Computed values

α-quartz SiO$_2$, complex formed by Al substituting for Si and N substituting for O, charge 0, spin 1, about C1 symmetry, nucleus: Si with 3 O at 1.59 Å and 1 N at 1.77 Å, 1.77 Å from the atom with the most spin
functional: HSE06
remark: the isotropic part lacks core polarization
²⁹Si principal hyperfine coupling constant (smallest in magnitude): 25.6 MHz
²⁹Si principal hyperfine coupling constant (intermediate in magnitude): 28.0 MHz
²⁹Si principal hyperfine coupling constant of largest magnitude: 28.3 MHz

defect of charge +2 consisting of holes self-trapped as a peroxide in amorphous InGaZnO$_4$ obtained by cooling at 3 kelvin per picosecond, on atoms within a few Å of an O site at the top of the valence band, originally bonded to Zn at 1.86 Å, In at 2.03 Å, In at 2.10 Å
functional: r²SCAN
remark: a learned potential made the glass; not checked against measurements, and a related check on crystals missed; a single hole may be bound too weakly; one site in one model
trap depth E$_c$ − E$_t$ (+2/+1): 0.97 eV
trap level E$_t$ − E$_v$ (+2/+1): 0.47 eV

amorphous mixed oxide of indium, gallium and zinc in the atomic proportions 4:1:1, O atom (bonded to 2 In, 1 Ga and 1 Zn at 1.88 to 2.35 Å), defect-free, quenched sample 3
functional: LAK on r2SCAN geometries
remark: such values missed their lab check; a learned potential made the glass
¹⁷O quadrupole coupling constant (C_Q): 4.43 MHz

freestanding MgO thin film with (110) surfaces and 10 cation layers derived from the Fm-3m rocksalt structure, 2×2 cell, with 2 HF taken up on each face per 50 Å² cell
functional: one-shot HSE06 on r2SCAN+rVV10 orbitals and geometries
remark: not checked against measurements; sensitive to the arrangement of H; the k-mesh can miss a band edge
ionization energy averaged over both surfaces: 7.55 eV
χ (mean of both faces): 2.16 eV
theoretical band gap E$_g$ (counting any surface states): 5.40 eV

gas-phase reaction Al(C2H5)2(hfac) → Al(C2H5)(hfac) + C2H5, hfac: hexafluoroacetylacetonate
functional: optB88-vdW//PBE0-D3(BJ)
remark: not checked against measurements
molar reaction enthalpy at 298 K: 228.1 kJ/mol

amorphous In-Zn oxide (In:Zn = 1:1), O atom (bonded to 4 In; 2.75 Å from the defect) at interstitial H (charge -1; as H on metal; nearest metals In at 1.8 Å, Zn at 1.9 Å, In at 2.5 Å, In at 2.8 Å and Zn at 2.8 Å)
functional: r²SCAN
remark: such values missed their lab check; a learned potential made the glass; usually not the lowest form at this charge
¹⁷O quadrupole coupling constant (C_Q): -2.24 MHz
asymmetry parameter of the nuclear quadrupole interaction: 0.41

otherwise H-covered Si(001)-2×1, reaction SnCl2(g) → SnCl2* (addition to dangling bonds; the Sn atom bridges the two sites) at the two atoms of one dimer (bare Si and bare Si), 2.36 nm² cell
functional: HSE06-D3(BJ)//r2SCAN+rVV10 with a ωB97M-V cluster correction
remark: not checked against measurements
energy change on forming the product from the separated reactants: -1.40 eV

beta-Si3N4 (P63/m), Au on Si's site, net spin 2 μB at charge +1 and 1 μB at charge 0
functional: DD-r2SCAN
remark: the spin is unsure; such values missed their lab check
E$_{em}$^vert (e⁻ capture, initial q = +1): 5.44 eV
vertical photoionization energy for electron emission from charge state 0: 6.68 eV
vertical emission energy for radiative hole capture at charge state 0: 0.28 eV
optical ionization energy (vertical) for hole detrapping from charge +1: 1.51 eV

Mo (Im-3m), unsupported 0.16-nm-thick nanosheet with (100) faces, made, 1 atomic layer, 300 K, current along [011]
functional: PBEsol on rescaled r2SCAN geometries
remark: not checked against measurements; the relaxation wasn't fully converged
width-normalized ballistic conductance at ΔE$_F$ = -0.2 eV: 4.35 G₀/nm
width-normalized ballistic conductance at ΔE$_F$ = -0.1 eV: 4.29 G₀/nm
width-normalized ballistic conductance at ΔE$_F$ = +0.1 eV: 5.52 G₀/nm
width-normalized ballistic conductance at ΔE$_F$ = +0.2 eV: 5.85 G₀/nm

the product complex of the gas-phase reaction SiCl3(CH2CH2CH3) + Si(OSiH3)3 → SiCl2(CH2CH2CH3) + SiCl(OSiH3)3, doublet; second reactant: a molecular model of an E′ centre, which is a threefold Si with an unpaired electron; surface modeled: silica
functional: ωB97M-V//ωB97X-D3(BJ)
remark: not checked against measurements
enthalpy relative to the separated reactants at 298 K: -54.3 kJ/mol

gas-phase dissociative electron attachment e⁻ + PGMEA → CH3CHOC(O)CH3 + CH2OMe⁻ (rearranged), parent molecule: 1-methoxy-2-propyl acetate
functional: B2GP-PLYP-D3(BJ)//ωB97X-D3(BJ)
remark: not checked against measurements
thermochemical onset at 0 K: 1.73 eV

single F atom inserted into amorphous TiN, in one cell, at the highest saddle of the easiest endless path, with nearby atoms Ti 1.94, Ti 2.05, N 2.16, Ti 2.25 Å away, without zero-point energy
functional: RPBE on rescaled r2SCAN geometries
remark: not checked against measurements; a cell of the glass isn't fully settled; a most stable site has a host atom moved to another place, and a lower one may have been missed; for H in metallic glasses such barriers are mostly above the measured ones; a learned potential made the glass
diffusion activation energy: 3.47 eV

bare RuO2(110), etch step HF(g) → F (on 1 Ru) + H (on 1 O) (HF splitting its H-F bond, starting over Ru and O), 1.18 nm² cell
functional: r2SCAN+rVV10
remark: r2SCAN+rVV10's magnetism here may be an artefact
ZPVE correction to ΔE$_{rxn}$ (product relative to separated reactants): 0.13 eV

HN(CH$_3$)$_2$ on the Si/Ti-terminated C54 TiSi$_2$(131) surface (a < b < c setting)
functional: rev-vdW-DF2
remark: this method missed its lab check
adsorption energy, with more negative values meaning stronger binding: -1.69 eV
formation energy E$_f$ with respect to gaseous CH$_4$, NH$_3$ and H$_2$: 0.20 eV

Cu$_4$Bi$_7$S$_{12}$ (C2/m), r2SCAN structure, axes b < c < a
functional: PBEsol + Boltzmann transport with a constant mean free path
remark: the same calculation in r2SCAN missed its lab check; so anisotropic that a polycrystal's value can lie far from the mean
apparent carrier density 1/(e·abs(⟨R$_H$⟩)) at 295 K: 0.118 ×10²² cm⁻³
ratio of Hall mobility to mean free path (in nm) at 295 K: 7.24 cm²/(V s)

wurtzite AlN, diffusion of interstitial As, path: the lowest for long-range travel, charge -1
functional: r²SCAN
remark: a rival form or path lies close; not checked against measurements
activation energy for migration under hydrostatic strain, volume change -1.5%: 1.680 eV
activation energy for migration under hydrostatic strain, volume change +1.5%: 1.643 eV
activation energy for migration under -2% biaxial strain in the (001) plane: 1.823 eV
activation energy for migration under +2% biaxial strain in the (001) plane: 1.519 eV
E$_m$ under [100] uniaxial stress at -1% strain (most favourable orientation): 1.602 eV
E$_m$ under [100] uniaxial stress at +1% strain (most favourable orientation): 1.622 eV

dissociation of adsorbed MoO(OH) into MoO$_2$* and H* on Si-terminated Mo$_5$Si$_3$(110)
functional: rev-vdW-DF2
remark: this method missed its lab check
E$_a$ from the adsorbed reactant: 1.00 eV

cyclo[CCHCH$_2$CHCHCHCH$_2$CH]* + O* → cyclo[CCCH$_2$CHCHCHCH$_2$CH]* + OH* on Rh(111)
functional: optB88-vdW//rev-vdW-DF2
remark: the same calculation in rev-vdW-DF2 missed its lab check
E$_a$ relative to separately adsorbed reactants: 1.35 eV

zinc-blende AlAs (F-43m), Ta substituting for Al, neutral, 2 unpaired electrons, 1e20 defects/cm³
functional: HSE06 (partly with r2SCAN force constants) + T-matrix and Boltzmann transport
remark: the same calculation in r2SCAN missed its lab check; leaves out scattering by the defect's spin or reorientation
κ$_L$ (300 K, defect mass perturbation only): 32.8 W m-1 K-1
lattice thermal conductivity κ$_L$ at 300 K including only the force-constant perturbation of the defect: 56.7 W m-1 K-1

1,3-cyclohexadiene dissociation (C6H8* → cyclo-CH$_2$CHCHCHCHCH* + H*) on Ir(211), chd: 1,3-cyclohexadiene
functional: RPBE//rev-vdW-DF2
remark: not checked against measurements
reaction energy with each species adsorbed separately: -0.27 eV

clean W(110) surface, reaction Mo(cht)(CO)3 → Mo(cht)(CO)3* (between the inhibitors; Mo(cht)(CO)3 = tricarbonyl(cycloheptatriene)molybdenum) at a full inhibitor layer of 3-hexyne (bound by hexyne → C6H9* + ½ H2; 3.4 per nm²), less one molecule per cell,, 1.48 nm² cell
functional: rev-vdW-DF2//r2SCAN+rVV10
remark: not checked against measurements
reaction energy with the products still adsorbed, referenced to the separated reactants: -2.94 eV

shorted capacitor of monoclinic (P21/c) Hf0.5Zr0.5O2 (001) between Ti-ended TiN(111) electrodes, 8 cation planes thick, ordered alloy, clamped to the polar phase's lattice, twofold axis a along the polar phase's long axis, rock-salt TiN strained to fit the film, abrupt single-domain model
functional: spin-polarized r2SCAN+rVV10 on geometries relaxed without spin
remark: not checked against measurements; the reference film became distorted at an interface
energy difference ΔE with respect to the equivalent polar-film capacitor: 19 meV per formula unit

NH$_3$ on the (100)-(2×1) face of diamond with one H per dimer atom, coverage 0.99 per nm², intact
functional: RPBE-D3//r2SCAN+rVV10
remark: not checked against measurements
E$_{ad}$ (negative values indicate attraction to the surface): -0.15 eV

an isolated pair of neutral V and Ru atoms, lowest electronic state found, head-on collision, by centre-of-mass energy
functional: scalar-relativistic MP2
remark: not checked against measurements; less sure, as one determinant describes the pair poorly; far from CCSD(T), as second order isn't enough
minimum approach distance at an energy of 1 eV: 1.388 Å
minimum approach distance at an energy of 3 eV: 1.363 Å